With r2SCAN, we obtain for the monoclinic aluminium niobate (001) surface in C2/m, no. 12 an adsorption energy (Ead) of an intact CH₄ molecule with the exchange-correlation functional employed of -0.08 eV.